| crystal | symmetry | case | method | result |
|---|---|---|---|---|
| TaNbO5 | P21/m | (010) surface, 3.8 Å film | r2SCAN+D3(BJ)-ATM | surface energy 0.76 J/m² |
| GaAlN2 | No. 8 | neutral v(Ga) (site 1 of 3), 36-atom simulation cell, with respect to the elemental phases | r2SCAN | defect formation energy 7.51 eV |
| ZnSiN2 | R3m | (11-20) surface, 4.6 Å film | HSE06@PBE | ionization potential 6.54 eV |
| MoNiP | No. 189 | - | revPBE | density of states within about 0.4 eV of the Fermi level 0.656 states/eV per atom |